DFT results

[harmonic transition-state theory on rev-vdW-DF2] reaction Rh(EtCp)(chd)* → Rh(cyclo[C(CHCH3)CHCHCHCH])(chd)* + H* on Rh(111) precovered with 10.2 H per nm², 1.57 nm² cell, chd: 1,3-cyclohexadiene (remark: this method missed its lab check on clean surfaces' barriers; may be too fast, as any rise to the separated fragments isn't counted): log10 of the forward rate constant in s⁻¹ at 200 °C = 10.4, log10 of the forward rate constant in s⁻¹ at 300 °C = 10.8, log10 of the forward rate constant in s⁻¹ at 400 °C = 11.1
[r²SCAN with HSE06 band edges] monoclinic hafnium oxide, interstitial gold atom (remark: a lower state may be missing; the carriers may be the host's own; such peaks were too low in GaN): emission peak energy for radiative hole capture in charge state -1 = 2.46 eV
[DFT-PBEsol] interstitial O at the coherent interface of C54 TiSi2(001) with O-terminated α-quartz SiO2(0001), one solute atom per 0.59 nm², matched at 1:1 surface cells, rotated by 0.1°, SiO₂ strained by -2.9% and -3.4%, with a the shortest axis and c the longest (remark: not checked against measurements; an idealized interface, with no sites tried inside the SiO2): segregation energy of the most favorable segregation site, with respect to an interstitial site in bulk TiSi₂ (negative for binding) = -2.61 eV
[r²SCAN+rVV10] tetragonal P42/nmc phase of HfO₂ with 50% Zr on cation sites, the dopants filling neighbouring cation planes one after another, planes normal to the polar phase's c axis, no external stress, supercell composition Hf₁₆Zr₁₆O₆₄ (remark: not checked against measurements): average high-frequency dielectric constant ε∞ = 4.94
[r²SCAN molecular dynamics] germanium (Fd3̄m), PKA on the Ge sublattice, PKA bonded to 4 Ge, 144-atom supercell, T = 0 K, recoil about 3° off [110] and 37° from the direction to a bonded neighbor, impact parameter 0.2 Å with the Ge atom 4.0 Å ahead: highest kinetic energy reached by any atom except the primary knock-on atom after a recoil of 20.6 eV = 3.8 eV, highest kinetic energy reached by any atom except the primary knock-on atom after a recoil of 24.8 eV = 4.2 eV, highest kinetic energy reached by any atom except the primary knock-on atom after a recoil of 29.7 eV = 4.6 eV, highest kinetic energy reached by any atom except the primary knock-on atom after a recoil of 32.6 eV = 5.0 eV, highest kinetic energy reached by any atom except the primary knock-on atom after a recoil of 35.7 eV = 6.2 eV
[ωB97M(2)//PBE0-D3(BJ)] gas-phase reaction WCl5(NEt2) → WCl5 + NEt2 (remark: not checked against measurements; spin-orbit coupling is treated only roughly): bond strength as the dissociation enthalpy at T = 298 K = 222.4 kJ/mol
[DFT-r2SCAN] ordered Ga₀.₁₂₅Al₀.₈₇₅N (Cm), tungsten on the gallium site, atomically ordered alloy: closest tungsten–nitrogen distance, charge state +3 = 1.88 Å, displacement of W from the lattice site in charge state +3 = 0.04 Å, closest tungsten–nitrogen distance, charge state +2 = 1.92 Å, displacement of W from the lattice site in charge state +2 = 0.10 Å, closest tungsten–nitrogen distance, charge state +1 = 1.98 Å, displacement of W from the lattice site in charge state +1 = 0.18 Å
[HSE06+rVV10 on r²SCAN+rVV10 geometries] one Rh atom on free-standing graphene with a four-atom hole (one C and its three neighbours) (remark: the same calculation in r2SCAN+rVV10 missed its lab check): −ΔE_ads at the most stable site, relative to the free atom = 4.86 eV, energy at the global minimum site vs. adatom on the pristine sheet = -3.59 eV
[ωB97M-V//ωB97X-D3(BJ)] gas-phase dissociative ionization e⁻ + AlCl2(NHtBu) → AlCl2 + NHtBu⁺ (rearranged) + 2 e⁻ (remark: not checked against measurements): thermochemical threshold Eth(0 K) = 9.27 eV
[rev-vdW-DF2//r²SCAN+rVV10] dried amorphous SiO2, with strained, exposed Si and 1.4 free OH per nm², reaction MoOCl4 → MoOCl2* + Cl* + Cl* (in which further bonds part too, opening one of the surface's Si-O bonds), 1.45 nm² cell (remark: r2SCAN+rVV10 missed its lab check on barriers; a lower path may exist; one patch of a glass that a learned potential made; the slab has a lower form): activation barrier from the adsorbed state = 0.02 eV, apparent activation energy relative to the separated reactants = -0.69 eV
[r²SCAN + Landauer transport] P-decorated (213̄1) twin boundary of hcp-Ru, interstitial occupancy, solute areal density of 3.21×10¹⁴ cm⁻² (remark: this method missed its lab check on pure metals' clean boundaries; may not be converged): impurity-induced excess boundary resistance (resistance × area) = -0.028 fΩ m², ASR (area-specific resistance) = 0.739 fΩ m², average probability of electron reflection = 52.8 %, ballistic Landauer conductance per unit area = 0.7145 ×10¹⁵ S/m²
[LAK on r²SCAN geometries] amorphous InGaZnO4, O atom (bonded to 2 In and 1 Ga; 3.69 Å from the defect) at interstitial H (charge +1; as a hydroxyl; nearest metals Ga at 2.5 Å, Zn at 2.5 Å, Zn at 2.7 Å, Ga at 2.7 Å and Ga at 2.8 Å) (remark: such values missed their lab check; a learned potential made the glass; includes a lasting rearrangement of the glass): ¹⁷O NMR quadrupolar coupling parameter C_Q = 3.74 MHz
[ωB97M-V//ωB97X-D3(BJ)] gas-phase dissociation TiCp(NH2)⁺ → TiCp⁺ + NH2 (remark: not checked against measurements): reaction energy for dissociation at 0 K = 3.68 eV
[r²SCAN+rVV10] bare W(110), bis(cyclopentadienyl)dihydridomolybdenum adsorbed on a full inhibitor layer of acetic acid (bound by AcOH → C2H3O2* + ½ H2; 7.4 per nm²), 1.48 nm² cell (remark: not checked against measurements): molecular ΔE_ads (negative for binding) = -0.51 eV
[optB88-vdW//rev-vdW-DF2] SiIN(CH3)2 adsorbed on Si-terminated ZrSi2(021) (axes c < a < b) (remark: the same calculation in rev-vdW-DF2 missed its lab check): formation energy w.r.t. CH₄(g), NH₃(g), SiH₄(g), HI(g) and H₂(g) = -0.59 eV
[ωB97X-D3(BJ)] transition state of the gas-phase protolysis Ru(EtCp)(dmpd) + HCl → Ru(EtCp)Cl + Hdmpd, singlet path, step 1 of 2; Hdmpd: 2,4-dimethyl-1,3-pentadiene, dmpd: 2,4-dimethylpentadienyl: magnitude of ν_imag = 681 1/cm, bond length d_Ru–H of the additional bond between the two reacting species = 1.92 Å, Mayer bond order of the extra ruthenium–hydrogen bond connecting the two reactant fragments = 0.21, Hirshfeld partial charge summed over the first reactant's atoms = 0.45 e
[ωB97M-V//r²SCAN+rVV10] α-AlF3(01-12) with one added AlF3 unit, ligand transfer F* + HCOOH → HCOO* + HF, which hands HCOO to the added Al atom (originally bonded to 5 F), 1.92 nm² cell (remark: r2SCAN+rVV10 missed its lab check on barriers; a higher saddle may lie on the way; a lower path may exist; the barrier may be largely the molecule's release from another site): activation energy from the adsorbed state = 2.21 eV, ETS relative to the separated reactants = 0.12 eV, reverse activation energy from the adsorbed products = 1.08 eV
[rev-vdW-DF2 on r²SCAN+rVV10 geometries] amorphous carbon-doped silicon oxide (SiCOH) with a methyl/Si molar ratio of two thirds (represented by Si₂₇C₁₈O₄₅H₅₄), one Cl2 molecule, lowest-energy solute site in one amorphous cell, centred 2.81 Å from the nearest atom of the solute-free host, minimum solute–host separation r(Cl–O) = 2.67 Å (remark: not checked against measurements; the glass is a bond-switching model; for the intact gas, which may also react with the glass): E_sol (vs. free gas, < 0 if bound) = -0.41 eV
[DFT-r2SCAN] cobalt monosilicide (P2₁3), aluminum on the silicon site: relaxation volume in a 216-site supercell = 2.4 Å^3, shortest defect–Co distance = 2.35 Å, Bader charge of the Al defect atom = 2.22 e
[ωB97M-V//r²SCAN+rVV10] (110) facet of ZnF₂, ligand transfer F* + Hhfac → hfac* + HF, which hands hfac to a top Zn atom (originally bonded to 5 F), surface area of 1.65 nm² per cell (remark: not checked against measurements; the product has a lower form): net reaction energy including product desorption, relative to the separated reactants = -0.12 eV
[rev-vdW-DF2] adsorbed SiH₂F on Si-terminated NiSi₂(111) (remark: this method missed its lab check): ΔEf (vs. HF(g), SiH₄(g), H₂(g)) = -1.74 eV
[r²SCAN on r²SCAN+rVV10 geometries] uncovered (111) face of copper, surface Cu atom (bonded to 9 Cu, and to Cl of the adsorbate; level with the adsorbate-free surface's top heavy atom; one of 3 alike) beside reacted ClF (split into F (on Cu) and Cl (on Cu)), adsorbate coverage of 1.14 per nm² (remark: other products may be lower): Bader charge on Cu in the ground state = 0.13 e, atoms-in-molecules (AIM) charge on Cu with the core vacancy present and its charge counted = 0.63 e
[r²SCAN-D4//ωB97X-D3(BJ)] gas-phase dissociation WPhCl5 → WCl5 + Ph (remark: not checked against measurements): BDE(0 K) = 1.52 eV
[r²SCAN + harmonic transition-state theory] regular O atom near the a-Al₂O₃/a-InGaZn₄O₇ interface, 0.2 Å into the amorphous Al2O3 from interface 1, total charge +1, reaction: O-H → H on another O, sought towards the channel's middle (remark: one path at one site in one model; only H's modes are counted; no tunnelling; not checked against measurements): reverse H/D kinetic isotope effect at 125 °C = 3.8, reverse H/D kinetic isotope effect at 400 °C = 2.4
[optB88-vdW//rev-vdW-DF2] surface reaction PO(ads) → O(ads) + P(ads) on Co(0001) (remark: not checked against measurements): energy of reaction with all species adsorbed separately = -0.36 eV
[B2GP-PLYP-D3(BJ)//ωB97X-D3(BJ)] the gas-phase dissociative electron attachment e⁻ + SiF(OH) → SiF + OH⁻ (remark: not checked against measurements): thermochemical threshold Eth(0 K) = 3.72 eV
[PW6B95-D3(BJ)//ωB97X-D3(BJ)] gas-phase ligand exchange Ni(EtCp)2 + AlH3 → NiH(EtCp) + AlH2(EtCp) (remark: not checked against measurements): TS enthalpy at 298 K vs. separated reactants (triplet path, step 1 of 2) = -17.2 kJ/mol
[DFT-PBEsol] Si(100)-(2×1), with one H on each dimer atom, band of the Si-H stretch of SiH bonded to three Si (2 modes per cell) at the reacting site before the step Si-H* + HfCp(NMe2)3 → Si-Hf(C5H5)(NMe2)2* + HNMe2, 1.2 nm² cell (remark: not checked against measurements): per-cell infrared absorption intensity for light polarized normal to the surface = 27 km/mol
[scalar-relativistic MP2] isolated neutral K–Hf atom pair, vs. Ecm, classical scattering on the repulsive part of V(r), lowest state found (remark: not checked against measurements): momentum transfer cross-section σmt at a collision energy of 100 eV = 4.31 Å², momentum transfer cross-section σmt at a collision energy of 300 eV = 2.60 Å², momentum transfer cross-section σmt at a collision energy of 1000 eV = 1.40 Å²
[DFT-PBEsol] S substituting for Co at the coincidence interface of Si-terminated CoSi2(111) with N-terminated WC-type TaN(0001), one solute atom per 0.86 nm², matched at 7:12 surface cells, rotated by 10.9°, TaN strained by -2.2% and -2.2% (remark: not checked against measurements; an idealized interface, with no sites tried inside the TaN; a lower structure may exist; the clean interface may be only metastable): minimum segregation energy over all sites, relative to a substitutional site in bulk CoSi₂ (negative if bound) = -1.06 eV
[HSE06 on r²SCAN+rVV10 geometries] P42/nmc-phase Hf₀.₅Zr₀.₅O₂ with 3.12% Gd and 3.12% Sc cation substitution, compensated by vacancies on 1.56% of the O sites, cell and ions relaxed to zero stress, single Hf₁₅Zr₁₅GdScO₆₃ SQS cell (remark: the same calculation in r2SCAN+rVV10 missed its lab check): E − E_Pca2_1 = 23.4 meV per formula unit
[PBEsol + defect scattering theory] Al3Ti (I4/mmm), off-center Cl on Ti's site, D022 structure (remark: not checked against measurements): orientationally averaged specific residual resistivity (dilute limit) = 41.9 μΩ cm per at.%